Calculations on ordered BeZnS1.75Se0.25 (space group P3m1) with r2SCAN yield a hole effective mass mh* harmonically averaged over directions of 0.592 m_e.
With r2SCAN+rVV10, we obtain for Pb3Sn2SeTe4 (space group I4mm) (remark: doubtful: the gap is so narrow that the bands may be inverted) a hole effective mass mh* harmonically averaged over directions of 0.137 m_e.
Calculations on MgKRbH4 (space group I4mm) with PBEsol+D3(BJ) (remark: doubtful) yield a hole effective mass mh* harmonically averaged over directions of 0.685 m_e.
Calculations on VBaF6 (space group R-3m) with PBEsol+U+SOC (remark: doubtful) yield a hole effective mass mh* harmonically averaged over directions of 5.750 m_e.
Calculations on PbHf3Ba4O12 (space group P4/mmm) with r2SCAN (remark: doubtful: two programs disagree under PBEsol) yield a hole effective mass mh* harmonically averaged over directions of 0.622 m_e.
With PBEsol, we obtain for Ag4TeS7 (space group P1) (remark: doubtful) a hole effective mass mh* harmonically averaged over directions of 0.702 m_e.
Calculations on PdCaF6 (space group Fm-3m) with GLLB-SC yield a hole effective mass mh* harmonically averaged over directions of 5.558 m_e.
With PBEsol, we obtain for TaLaSr2O6 (space group C2/m) a hole effective mass mh* harmonically averaged over directions of 3.240 m_e, a Hill-averaged shear modulus GH of 47.93 GPa, a VRH Young's modulus of 128.4 GPa, a Poisson's ratio (Voigt–Reuss–Hill average) of 0.339 and an isotropic aggregate VP of 5.474 km/s.
Calculations on HfGaInMgO6 (space group R3) with r2SCAN+D3(BJ) yield a hole effective mass mh* harmonically averaged over directions of 2.415 m_e, a highest zone-center phonon frequency of the computed cell of 686.0 1/cm and a formation energy referenced to the R3 phases of MgGa2HfO6 and MgIn2HfO6 of 14.39 meV per atom.
Calculations on LuLiC2O6 (space group R-3) with r2SCAN+D4 yield a hole effective mass mh* harmonically averaged over directions of 2.223 m_e.
With r2SCAN, we obtain for CdAgPO4 (space group I-4) a hole effective mass mh* harmonically averaged over directions of 3.457 m_e.
Calculations on ZnPtTaLi (space group F-43m) with LDA yield a hole effective mass mh* harmonically averaged over directions of 0.279 m_e.
With r2SCAN+D3(BJ), we obtain for Cs3BS2O (space group Pm) (remark: doubtful) a hole effective mass mh* harmonically averaged over directions of 4.915 m_e.
Calculations on Ga4In2PAs5 (space group Pmm2) with TASK yield a hole effective mass mh* harmonically averaged over directions of 0.163 m_e.
Calculations on MnSrCs2I4Br2 (space group I4/mmm) with r2SCAN yield a hole effective mass mh* harmonically averaged over directions of 0.807 m_e, a highest zone-center phonon frequency of the computed cell of 183.9 1/cm and a max. atomic spin moment ms of 4.574 μ_B.
Calculations on KGeH3 (space group P21/m) with r2SCAN yield a hole effective mass mh* harmonically averaged over directions of 1.202 m_e.
Calculations on SnCs2Cl4IBr (space group I4mm) with TM yield a hole effective mass mh* harmonically averaged over directions of 1.069 m_e and a formation energy referenced to the I4/mmm phases of Cs2SnCl4Br2 and Cs2SnCl4I2 of 4.392 meV per atom.
Calculations on TiAu2F6 (space group P-31m) with r2SCAN (remark: doubtful) yield a hole effective mass mh* harmonically averaged over directions of 2.813 m_e.
With r2SCAN+D3(BJ)-ATM, we obtain for GaPTe2Se2 (space group P1) (remark: doubtful) a hole effective mass mh* harmonically averaged over directions of 0.688 m_e.
With r2SCAN, we obtain for PdRbKH2 (space group Cmcm) a hole effective mass mh* harmonically averaged over directions of 1.516 m_e, a highest zone-center phonon frequency of the computed cell of 1672 1/cm and a formation energy referenced to the I4/mmm phases of Rb2PdH2 and K2PdH2 of 4.656 meV per atom.
With AM05, we obtain for Na2SnH6 (space group Fm-3m) a hole effective mass mh* harmonically averaged over directions of 0.658 m_e.
With r2SCAN, we obtain for HgAg2SiS2Se2 (space group Fmm2) a hole effective mass mh* harmonically averaged over directions of 0.682 m_e.
Calculations on ZrNa2O3 (space group Cmmm) with MVS (remark: doubtful) yield a hole effective mass mh* harmonically averaged over directions of 1.399 m_e.
With r2SCAN, we obtain for SnTiPb2O6 (space group P4mm) a hole effective mass mh* harmonically averaged over directions of 0.693 m_e.